DFT results

Cd₂S₄TeZn₃ [R3m], at the lattice parameters of Mg₂Zn₃S₄Te; HISS; calculated band gap 0.86 eV
InSe [Pnnm]; r2SCAN50; calculated band gap 4.12 eV [observed: InSe (phase not stated): band gap 1.3 eV (300 K)]